First-principles data

* HZO (Pc), La atom occupying a Hf lattice site complexed with a C atom occupying an O lattice site (La_Hf–C_O), polar orthorhombic phase, alternating Hf and Zr (001) planes, +1 charge state, 4-fold coordinated O site, C1 symmetry: PBEsol at r2SCAN's lattice mean distance from C to 2 O neighbours (for the defect's C) 1.480 Å